Simulation summary

Al2TaTi3C2 (space group No. 156)
functional: DFT-HSE06
DOS within ~0.4 eV of E_F: 0.265 states/eV per atom

WYN3 (space group No. 40), (100) face, 5.6 Å film
functional: HSEsol
calculated electronic band gap: 2.6 eV

Ba4Si5Ge3 (space group No. 146)
functional: DFT-HSE06
E_f: -0.4 eV/atom

Ga2Ni4Y2Sr (space group No. 12), neutral vacancy on the nickel sublattice (8-fold site), 27-atom cell
functional: DFT-HSE06
DOS within ~0.4 eV of E_F: 0.505 states/eV per atom